Computed values

An O atom (neighbours Ga at 1.92 Å (which has 5 O), Zn at 1.92 Å (3 O), Zn at 1.97 Å (4 O); 3.32 Å from the defect) at an O vacancy (charge 0; the missing O was bonded to 1 In, 1 Ga and 2 Zn; nearest metals Ga at 1.8 Å, In at 2.3 Å, Zn at 2.5 Å, Zn at 2.5 Å and Zn at 3.2 Å) in am-InGaZnO₄ was studied in r²SCAN with half a core hole (remark: such values missed their lab check; a learned potential made the glass), where its shift of the onset of the O K-edge absorption (relative to the same atom without the defect) equals -0.14 eV and its shift of the centroid of the O K-edge absorption (relative to the same atom without the defect) equals -0.22 eV.